DFT results

r2SCAN meta-GGA run on W-doped Σ19 (116)[1-10] symmetric tilt grain boundary in bcc Mo, one solute per 0.61 nm² of boundary area (remark: not checked against measurements) finished: E_seg^FS (substitutional site in bulk Mo → most stable site on either fracture surface, negative = bound) = 0.00 eV